Calculated properties

Within LDA, CuAu-I-type IrMn (+1.5% [001] uniaxial strain) is found to have a density of states within about 0.4 eV of the Fermi energy of 1.104 states/eV per atom and a largest local magnetic moment (spin contribution) of 2.213 μ_B.
Within GGA-PBEsol, La2AuAg3 (Pmm2, #25) is found to have a density of states within about 0.4 eV of the Fermi energy of 0.744 states/eV per atom.
Within optB88-vdW, Ga3B4Sb7 (R3m, #160) is found to have a density of states within about 0.4 eV of the Fermi energy of 0.112 states/eV per atom.
Within HSE06, Sc6Ir3Cu2Ag (Immm, #71) is found to have a density of states within about 0.4 eV of the Fermi energy of 0.466 states/eV per atom and a mixing enthalpy with respect to Fm-3m Sc2IrCu and Fm-3m Sc2IrAg of 0.902 meV atom⁻¹.
Within r²SCAN, Zr3Te4Se2 (Cm, #8) is found to have a density of states within about 0.4 eV of the Fermi energy of 0.213 states/eV per atom.
Co2ZnSi (Cmmm, #65) was studied in LDA, where its density of states within about 0.4 eV of the Fermi energy equals 0.496 states/eV per atom.
Within HSE06, ZrScAg2Ga2 (C2/m, #12) is found to have a density of states within about 0.4 eV of the Fermi energy of 0.515 states/eV per atom and a mixing enthalpy with respect to P63/mmc ScAgGa and P63/mmc ZrAgGa of 1.684 meV atom⁻¹.
VMo2N3 (R32, #155) was studied in LDA, where its density of states within about 0.4 eV of the Fermi energy equals 0.495 states/eV per atom, its GH equals 237.7 GPa, its E_VRH equals 593.8 GPa, its highest phonon frequency at q = 0 for the cell used in the calculation equals 625.5 cm⁻¹, its mixing enthalpy with respect to P-6m2 MoN and P-6m2 VN equals -28.03 meV atom⁻¹ and its Poisson's ratio (Hill) equals 0.249.